According to DFT-r2SCAN, near-interface H interstitial in the m-HfO2(001)/a-SiO2 stack (in monoclinic-phase HfO2 at 5.6 Å from interface 2, the +1 state bonding to 1 O and the -1 state to 3 Hf) (remark: one site in one model; its depth differs with its charge; the same calculation in HSE06 missed its lab check) has a Fermi level above the monoclinic HfO2 VBM at which charge states +1 and -1 have equal formation energy of 3.14 eV.